{"formula": "a-GaZnO (Ga:Zn = 1:1)", "case": "O atom (of a hydroxyl; neighbours Ga at 1.87 Å (which has 4 O), Zn at 2.00 Å (4 O); H at 0.966 Å; 0.97 Å from the defect) at interstitial H (charge +1; as a hydroxyl; nearest metals Ga at 2.4 Å, Zn at 2.6 Å, Ga at 3.2 Å, Zn at 3.4 Å and Zn at 3.6 Å)", "xc": "HSE06 on r2SCAN geometries", "remark": "such values missed their lab check; a learned potential made the glass; includes a lasting rearrangement of the glass; the sign means little, as η is near 1", "nuclear quadrupole coupling constant C_Q of ¹⁷O [MHz]": 7.19, "EFG asymmetry parameter η": 0.88}
{"formula": "amorphous In-Ga-Zn-O (In:Ga:Zn = 1:3:2)", "case": "Ga atom (bonded to 4 O; 3.77 Å from the defect) at an O vacancy (charge 0; the missing O was bonded to 1 Ga and 3 Zn; nearest metals Zn at 1.2 Å, Ga at 1.4 Å, Zn at 3.0 Å, Zn at 3.2 Å and Ga at 3.2 Å)", "xc": "DFT-r2SCAN", "remark": "such values missed their lab check; a learned potential made the glass; includes a lasting rearrangement of the glass", "⁷¹Ga quadrupolar coupling constant C_Q [MHz]": -17.3, "EFG asymmetry parameter η": 0.26}